Formula	Symmetry	Method	Remark	Result
NaScP2O7	P2_1/c	r2SCAN meta-GGA	-	electron mass (at 11° from the normal to the ab plane) 13 m_e; electron mass (along b) 18 m_e; electron mass (at 11° from a) 27 m_e
Ba2RhAg	R3m	r2SCAN+rVV10	-	electrons per atom (filled shells, Ba 5p) 6.0; band centre from the Fermi level (filled shells, Ba 5p) -13.96 eV; electrons per atom (filled shells, Rh 4d) 8.9; band centre from the Fermi level (filled shells, Rh 4d) -1.32 eV; electrons per atom (filled shells, Ag 4d) 9.8; band centre from the Fermi level (filled shells, Ag 4d) -4.90 eV
B2 CoSi	-	r2SCAN meta-GGA	-	mean Bader charge (Co) -0.43 e; mean Bader charge (Si) 0.43 e
Zr9Al4O3	P63/mmc	r2SCAN meta-GGA	metallic, and in good metals electrons carry most of the heat	bulk over shear modulus 1.77; longitudinal sound speed 6.38 km/s; transverse sound speed 3.62 km/s; mean sound speed 4.03 km/s; Debye temperature 467 K; minimum lattice thermal conductivity 1.2 W/(m K)